According to PET-MAD-S 1.6 (machine-learned potential), Ga2AlPAs2 [I-4m2] has a lowest zone-center optical phonon frequency (negative if imaginary) of 85.48 1/cm.
At the GFN1-xTB (tight binding) level, wurtzite SiGe [P6_3mc] (-1.2% uniaxial strain along [11-20]) shows a lowest zone-center optical phonon frequency (negative if imaginary) of 62.00 1/cm.
At the DFT-PBE level, hexagonal cadmium(II) telluride shows a lowest zone-center optical phonon frequency (negative if imaginary) of 29.71 1/cm.
At the DFT-PBE level, delta-tungsten mononitride (-1.5% uniaxial strain along [11-20]) shows a lowest zone-center optical phonon frequency (negative if imaginary) of 449.2 1/cm.